ε-FeSi (P2_13, cubic), (001) surface, d_slab = 6.6 Å by r2SCAN (remark: doubtful) -> vacuum work function 4.6 eV
cubic diamond (C), (110) surface, 7.5 Å film with H-terminated surfaces by PBE+D3(BJ) -> ionization potential 3.2 eV